amorphous HfO2 with 6.7 OH per nm², reaction [C7H17NO2Si]H* + Hf(NMe2)4 → [C7H17NO2Si]Hf(NMe2)3* + HNMe2 (Hf(NMe2)4 = tetrakis(dimethylamido)hafnium) at a full inhibitor layer of (3-aminopropyl)triethoxysilane (bound by APTES + H* → SiC7H18NO2* + C2H6O; 1.7 per nm²), less one molecule per cell,, 1.19 nm² cell, gas at 10 Pa
functional: transition-state theory on rev-vdW-DF2//r2SCAN+rVV10
remark: not checked against measurements; one patch of a glass that a learned potential made; the reference layer relaxed to a lower form; with estimated vibrations
lg(r_net / s⁻¹) per site, competing pathways excluded, T = 150 °C: -11.0
lg(r_net / s⁻¹) per site, competing pathways excluded, T = 250 °C: -10.0
lg(r_net / s⁻¹) per site, competing pathways excluded, T = 350 °C: -9.2